Simulation summary

r²SCAN+rVV10 shifted to the HSE06 gap predicts that triclinic B8P4Br6 [P-1] has a refractive index at long wavelengths of 2.01, an electronic permittivity of 4.06, a refractive index at 589 nm of 2.08, a birefringence at long wavelengths of 0.061, a birefringence at 589 nm of 0.068 and a Abbe number of 21.
r²SCAN gives Fe4Ni5Rh4 [I4/m] a states at the Fermi level per eV per atom of its element (Fe 3d) of 0.32, a states at the Fermi level per eV per atom of its element (Ni 3d) of 0.38 and a states at the Fermi level per eV per atom of its element (Rh 4d) of 0.59.
r²SCAN predicts that Sc3Zr2Ni2 [C2/m] has a plasma frequency of 2.39 eV, a rms Fermi velocity of 2.27 ×10⁵ m/s, a resistivity times mean free path of 20.9 ×10⁻¹⁶ Ω m², a lowest plasma frequency of 1.54 eV, a highest plasma frequency of 3.32 eV and a resistivity times mean free path along best axis of 11.7 ×10⁻¹⁶ Ω m².
r²SCAN predicts that Ag2CuPt2O6 [C2/m] has a net moment of 0.0 μB/atom.
r²SCAN+rVV10 predicts that CsRb2LiO2 [Pnnm] has an electron mass (along a) of 0.39 m_e, an electron mass (along c) of 0.40 m_e and an electron mass (along b) of 0.42 m_e.
r²SCAN+U gives orthorhombic NaV2O4 [Pmc2_1] a mean Bader basin volume (Na) of 7.4 Å³, a mean Bader basin volume (V) of 7.4 Å³ and a mean Bader basin volume (O) of 12.2 Å³.
r²SCAN predicts that SrMgAu2Al2 [P-3m1] has a quadrupole coupling size (Mg) of 3.37 MHz, a highest NQR line (Mg) of 1.01 MHz, a field gradient Vzz (Al) of 2.30 ×10²¹ V/m², a field gradient's asymmetry (Al) of 0.00, a quadrupole coupling size (Al) of 8.15 MHz and a highest NQR line (Al) of 2.44 MHz.
r²SCAN predicts that cubic SrCaSn4 [F-43m] has a volume of 30 Å³/atom.